Calculated properties

Within rev-vdW-DF2//r2SCAN+rVV10, the etch step (*N)3Si(NH2) + HF(g) → (*N)2SiF(NH2) + *NH (HF breaking the Si-N back bond, with a neighbouring group of the surface as the proton's relay) on amorphous Si$_{3}$N$_{4}$ substrate covered with NH$_{2}$ at 4.3 per nm² and NH at 4.3 per nm² (reaction site: Si, initial bonds to N: 1.73, 1.73, 1.79 and 1.79 Å, bond broken: 1.79 Å, cell area: 1.16 nm²) (remark: not checked against measurements; one patch of a glass that a learned potential made; one site of one small amorphous model; the surface is metastable, as it has a lower form) is found to have an E$_{ads}$ = E(surface + reactant) − E(surface) − E(reactant) of -0.97 eV and a ΔE$_{rxn}$ (separated reactants → product, best site found) of -1.98 eV. Within HSE06-D3(BJ)//r2SCAN+rVV10, the reaction O-H* + SiMe3(NMe2) → O-SiMe3* + HNMe2 (first ligand exchange) on α-cristobalite SiO2(101) with 2.4 OSiMe3 and 2.4 OH per nm² (slab model with a 1.63 nm² lateral cell) (remark: not checked against measurements) is found to have an adsorption energy before reaction, E(adsorbed) − E(separated) of -0.52 eV, a reaction energy from separated reactants to separated products of -0.87 eV, an E$_{rxn}$ with the gaseous product still adsorbed, relative to the separated reactants of -1.15 eV and a desorption energy of the gaseous product of 0.29 eV. The reaction SiH2Cl2(g) → SiHCl2* + H* (dissociative adsorption; SiHCl2 goes to the Ge atom and H to the Si atom) at the two atoms of one dimer (bare Si and bare Ge) on H/Si(001)-(2×1), H-covered everywhere but the reaction site (slab model with a 2.36 nm² lateral cell) was studied in rev-vdW-DF2//r2SCAN+rVV10 (remark: not checked against measurements), where its adsorption energy before reaction, E(adsorbed) − E(separated) equals -0.36 eV and its reaction energy ΔE, separated reactants → product equals -1.96 eV. Within r2SCAN+rVV10, the reaction GeH3SiH3(g) → GeH2SiH3* + H* (dissociative adsorption) at the two atoms of one dimer (bare Si and bare Si) on clean silicon (001) surface with the 2×1 reconstruction (simulation box cross-sectional area: 2.36 nm2) (remark: not checked against measurements) is found to have an E(pre-reaction complex) − E(surface) − E(gas-phase reactant) of -0.74 eV and a product energy relative to the isolated reactants of -2.71 eV. Within ωB97M-V//r2SCAN+rVV10, the reaction P(SiH3)3(g) + Cl* → P(SiH3)2* + SiH3Cl(g) (exchange with a surface group; the two bonds swap partners) at a surface Ge atom on Cl-terminated Ge(001)-(2×1) (slab model with a 2.56 nm² lateral cell) (remark: not checked against measurements) is found to have an adsorption energy before reaction, E(adsorbed) − E(separated) of -0.51 eV, a reaction energy from separated reactants to separated products of -0.58 eV, an E$_{rxn}$ with the gaseous product still adsorbed, relative to the separated reactants of -0.84 eV and a desorption energy of the gaseous product of 0.25 eV. The reaction SiHCl3(g) → SiHCl2* + Cl* (dissociative adsorption) at the two atoms of one dimer (bare Si and bare Si) on Si$_{0.75}$Ge$_{0.25}$(001) 2×1 surface with spectator H adatoms away from the reaction site, its in-plane lattice fixed to that of Si (−1.0% strain) (slab model with a 2.36 nm² lateral cell) was studied in HSE06-D3(BJ)//r2SCAN+rVV10 (remark: not checked against measurements; one random arrangement of the alloy), where its adsorption energy before reaction, E(adsorbed) − E(separated) equals -0.50 eV and its reaction energy ΔE, separated reactants → product equals -2.61 eV. The etch step NF3(g) → F (on 1 Hf) + NF2 (on 1 Hf) (NF3 breaking its N-F bond) on bare monoclinic HfO2(-111) (1.31 nm² cell) was studied in rev-vdW-DF2//r2SCAN+rVV10 (remark: not checked against measurements), where its E$_{ads}$ of the reactant prior to reaction (more negative = stronger binding) equals -0.33 eV and its ΔE$_{rxn}$ (separated reactants → product) equals -0.58 eV. Within HSE06-D3(BJ)//r2SCAN+rVV10 with a ωB97M-V cluster correction, the etch step (*C)3Si(OH) + HF(g) → (*C)2SiF(OH) + *CH (HF breaking the Si-C back bond) on 4H-SiC(0001) slab with one OH adsorbed on each top-layer Si atom (simulation box with 0.98 nm² in-plane area) (remark: not checked against measurements; on the hexagonally stacked one of this polytype's two terraces) is found to have an E$_{ads}$ = E(surface + reactant) − E(surface) − E(reactant) of -0.43 eV and a ΔE (separated reactants → product) of 1.52 eV.